LaTa2O6 (C2/m)
functional: DFT-r2SCAN
V_zz at the La nucleus: 24.3 ×10²¹ V/m²
η_Q(La): 0.09
La quadrupolar coupling magnitude: 121 MHz
highest ν_NQR(La): 26.0 MHz
V_zz at the Ta nucleus: -15.5 ×10²¹ V/m²
η_Q(Ta): 0.66

Ni17Ge4Se4 (P4mm)
functional: r²SCAN+rVV10
mean atomic volume: 13 A^3/atom

SrAg2F8 (I-4)
functional: DFT-r2SCAN
average electron effective mass: 16.00 mₑ

SrIr6Si4 (P-6m2)
functional: DFT-r2SCAN
position of the reflectivity dip: 690 nm
R_min at the reflectivity dip: 48 %